Computed values

Crystal  Space group  System  Method  Remark  Result
ScSb2Se2S2Br  C2/m  -  r2SCAN meta-GGA  -  mean bond length at the S site for 3-fold coordination 2.587 angstrom; mean bond length at the Se site for 3-fold coordination 2.692 angstrom
monoclinic Cd2 Hg1 Se3  Cc, monoclinic  +1.5% biaxial strain in the (001) plane  r2SCAN meta-GGA  -  strain energy Es 3.382 meV per atom; average in-plane normal stress (+ tensile, − compressive) 1.228 GPa
Zn2STe  P3m1  -  r2SCAN meta-GGA  -  lowest zone-center optical phonon frequency (negative if imaginary) 36.95 cm⁻¹
rhombohedral Cs2 N2 Te1  R3̄m, rhombohedral  -  DFT-LDA  without LO-TO splitting  maximum zone-center phonon frequency (no LO-TO splitting) 2278 cm⁻¹